First-principles data

formula  case  theory  remark  solute trapping energy at the most stable trap site relative to an interstitial site in bulk Ru, negative if trapped [eV]
B at the hcp Ru Σ13 (31-40)[0001] symmetric tilt boundary  one solute atom per 0.83 nm²  DFT-PBEsol  the same calculation in r2SCAN missed its lab check  -1.96